First-principles data

r2SCAN meta-GGA predicts that ZrNi2Al5 [I4/mmm] has an electron occupation of the 4d subshell per zirconium atom of 3.6, a Zr 4d-band center vs. E_F (occupied states) of -2.22 eV, an electron occupation of the 3d subshell per nickel atom of 9.0, a Ni 3d-band center vs. E_F (occupied states) of -2.41 eV, an electron occupation of the 3p subshell per aluminum atom of 2.2 and an Al 3p-band center vs. E_F (occupied states) of -3.93 eV.
r2SCAN+rVV10 gives C11H9F2NO2 [P-1] an electron occupation of the 2p subshell per carbon atom of 2.6, a mean energy of the filled carbon 2p states measured from the valence band edge of -5.36 eV, an electron occupation of the 1s subshell per hydrogen atom of 0.7, a mean energy of the filled hydrogen 1s states measured from the valence band edge of -6.32 eV, an electron occupation of the 2p subshell per oxygen atom of 4.4 and a mean energy of the filled oxygen 2p states measured from the valence band edge of -4.64 eV.
r2SCAN meta-GGA predicts that U3Cu4Ge4 [Immm] has an electron occupation of the 4s subshell per germanium atom of 1.3, a Ge 4s-band center vs. E_F (occupied states) of -8.88 eV, an electron occupation of the 4p subshell per germanium atom of 3.0 and a Ge 4p-band center vs. E_F (occupied states) of -2.96 eV.
r2SCAN+rVV10 gives AgTeSe2 [Pmn21] an electron occupation of the 4p subshell per selenium atom of 4.5 and a Se 4p-band center vs. E_F (occupied states) of -2.78 eV.
r2SCAN meta-GGA predicts that BaLa3Mg4 [Pmmm] has an electron occupation of the 5p subshell per barium atom of 6.0, a Ba 5p-band center vs. E_F (occupied states) of -13.97 eV, an electron occupation of the 5d subshell per lanthanum atom of 2.8, a La 5d-band center vs. E_F (occupied states) of -1.06 eV, an electron occupation of the 4f subshell per lanthanum atom of 0.1 and a La 4f-band center vs. E_F (occupied states) of -0.57 eV.
r2SCAN meta-GGA gives MoNi6Cu [P4/mmm] an electron occupation of the 4d subshell per molybdenum atom of 5.4, a Mo 4d-band center vs. E_F (occupied states) of -3.71 eV, an electron occupation of the 3d subshell per nickel atom of 8.8, a Ni 3d-band center vs. E_F (occupied states) of -2.06 eV, an electron occupation of the 3d subshell per copper atom of 9.8 and a Cu 3d-band center vs. E_F (occupied states) of -2.73 eV.
r2SCAN meta-GGA predicts that Sc3Rh2Ag [P4/mmm] has an electron occupation of the 3d subshell per scandium atom of 1.8, a Sc 3d-band center vs. E_F (occupied states) of -2.39 eV, an electron occupation of the 4d subshell per rhodium atom of 8.4, a Rh 4d-band center vs. E_F (occupied states) of -2.94 eV, an electron occupation of the 4d subshell per silver atom of 9.8 and an Ag 4d-band center vs. E_F (occupied states) of -5.41 eV.
r2SCAN meta-GGA predicts that Y3AlS6 [Cmc21] has an electron occupation of the 4d subshell per yttrium atom of 1.7, an electron occupation of the 3p subshell per aluminum atom of 1.6, an electron occupation of the 3p subshell per sulfur atom of 4.8 and a mean energy of the filled sulfur 3p states measured from the valence band edge of -1.96 eV.
r2SCAN meta-GGA predicts that YAu8Al2 [C2/m] has an electron occupation of the 4d subshell per yttrium atom of 2.1, an Y 4d-band center vs. E_F (occupied states) of -3.15 eV, an electron occupation of the 5d subshell per gold atom of 9.7, an Au 5d-band center vs. E_F (occupied states) of -5.01 eV, an electron occupation of the 3p subshell per aluminum atom of 2.5 and an Al 3p-band center vs. E_F (occupied states) of -4.45 eV.
r2SCAN meta-GGA gives Ca2Ag5Al5 [Pmmm] an electron occupation of the 4d subshell per silver atom of 9.8, an Ag 4d-band center vs. E_F (occupied states) of -5.58 eV, an electron occupation of the 3p subshell per aluminum atom of 2.7 and an Al 3p-band center vs. E_F (occupied states) of -3.08 eV.
r2SCAN+rVV10 predicts that C2H5F6N2Sb [P21/c] has an electron occupation of the 5s subshell per antimony atom of 0.6, a mean energy of the filled antimony 5s states measured from the valence band edge of -7.03 eV, an electron occupation of the 5p subshell per antimony atom of 0.8, a mean energy of the filled antimony 5p states measured from the valence band edge of -3.81 eV, an electron occupation of the 2p subshell per carbon atom of 2.8 and a mean energy of the filled carbon 2p states measured from the valence band edge of -3.34 eV.
r2SCAN meta-GGA gives LaZrPt [P4/nmm] an electron occupation of the 5d subshell per platinum atom of 8.8 and a Pt 5d-band center vs. E_F (occupied states) of -3.99 eV.
r2SCAN+rVV10 predicts that C4H4BrCuO4PS [P21/c] has an electron occupation of the 3p subshell per phosphorus atom of 1.3, a mean energy of the filled phosphorus 3p states measured from the valence band edge of -5.91 eV, an electron occupation of the 2p subshell per oxygen atom of 5.1, a mean energy of the filled oxygen 2p states measured from the valence band edge of -3.90 eV, an electron occupation of the 3p subshell per sulfur atom of 3.7 and a mean energy of the filled sulfur 3p states measured from the valence band edge of -3.33 eV.
r2SCAN+rVV10 gives C16H13AuCl4N2 [Pc] an electron occupation of the 2p subshell per nitrogen atom of 3.6, a mean energy of the filled nitrogen 2p states measured from the valence band edge of -5.11 eV, an electron occupation of the 1s subshell per hydrogen atom of 0.7, a mean energy of the filled hydrogen 1s states measured from the valence band edge of -5.75 eV, an electron occupation of the 5d subshell per gold atom of 9.0 and a mean energy of the filled gold 5d states measured from the valence band edge of -3.71 eV.
r2SCAN meta-GGA gives SrAgAl [Pnma] an electron occupation of the 4d subshell per silver atom of 9.8, an Ag 4d-band center vs. E_F (occupied states) of -5.35 eV, an electron occupation of the 3p subshell per aluminum atom of 2.8 and an Al 3p-band center vs. E_F (occupied states) of -2.02 eV.
r2SCAN meta-GGA predicts that Th2CoB10 [Pbam] has an electron occupation of the 6d subshell per thorium atom of 2.2, a Th 6d-band center vs. E_F (occupied states) of -4.54 eV, an electron occupation of the 5f subshell per thorium atom of 0.7, a Th 5f-band center vs. E_F (occupied states) of -2.54 eV, an electron occupation of the 3d subshell per cobalt atom of 7.8 and a Co 3d-band center vs. E_F (occupied states) of -2.51 eV.
r2SCAN+rVV10 predicts that Sr2Pd3PtBi4 [P-4m2] has an electron occupation of the 6p subshell per bismuth atom of 3.6 and a Bi 6p-band center vs. E_F (occupied states) of -3.20 eV.
r2SCAN meta-GGA predicts that Mg4IrSn [P-1] has an electron occupation of the 5d subshell per iridium atom of 8.6, an Ir 5d-band center vs. E_F (occupied states) of -2.62 eV, an electron occupation of the 5s subshell per tin atom of 1.8, a Sn 5s-band center vs. E_F (occupied states) of -7.44 eV, an electron occupation of the 5p subshell per tin atom of 4.2 and a Sn 5p-band center vs. E_F (occupied states) of -2.41 eV.
r2SCAN meta-GGA gives GaTa(PO4)2(SO4) [Cc] an electron occupation of the 3p subshell per phosphorus atom of 1.0, a mean energy of the filled phosphorus 3p states measured from the valence band edge of -5.16 eV, an electron occupation of the 3p subshell per sulfur atom of 1.2, a mean energy of the filled sulfur 3p states measured from the valence band edge of -6.95 eV, an electron occupation of the 2p subshell per oxygen atom of 4.9 and a mean energy of the filled oxygen 2p states measured from the valence band edge of -3.15 eV.
r2SCAN+rVV10 gives CsYbGeTe3 [Cmcm] an electron occupation of the 5p subshell per cesium atom of 6.0, a Cs 5p-band center vs. E_F (occupied states) of -9.29 eV, an electron occupation of the 5d subshell per ytterbium atom of 1.6, an electron occupation of the 4f subshell per ytterbium atom of 13.6, an Yb 4f-band center vs. E_F (occupied states) of -0.54 eV and an electron occupation of the 4s subshell per germanium atom of 1.7.
r2SCAN+U predicts that Fe3Te3O9(TeO3) [P21/c] has an electron occupation of the 2p subshell per oxygen atom of 5.0 and a mean energy of the filled oxygen 2p states measured from the valence band edge of -4.04 eV.
r2SCAN meta-GGA gives BaSrCa2Pt [P4/mmm] an electron occupation of the 5p subshell per barium atom of 6.0, a Ba 5p-band center vs. E_F (occupied states) of -14.89 eV, an electron occupation of the 5d subshell per platinum atom of 9.6 and a Pt 5d-band center vs. E_F (occupied states) of -2.95 eV.
r2SCAN meta-GGA gives MgGaRhO4 [P4122] an electron occupation of the 2p subshell per oxygen atom of 5.1 and a mean energy of the filled oxygen 2p states measured from the valence band edge of -4.37 eV.
r2SCAN meta-GGA predicts that MgCu3Al9 [C2/m] has an electron occupation of the 3d subshell per copper atom of 9.7, a Cu 3d-band center vs. E_F (occupied states) of -4.37 eV, an electron occupation of the 3p subshell per aluminum atom of 2.3 and an Al 3p-band center vs. E_F (occupied states) of -4.50 eV.